Simulation summary

TiGaCl6 in R3, sheet, 1 layer | PBEsol | conduction band minimum below the vacuum level 5.22 eV
tetragonal Hf1 O8 Zr3 in I-42m | r²SCAN (remark: doubtful) | m_h* (harmonic average over directions) 1.562 m_e
(100)-oriented orthorhombic As1 In2 P1 surface in Pmn21, t_film = 6.4 Å | PBE | surface energy γ 0.55 J m-2
(010)-oriented ferroelectric NaNO2 surface, t_film = 8.1 Å | r²SCAN | conduction band minimum below the vacuum level 4.40 eV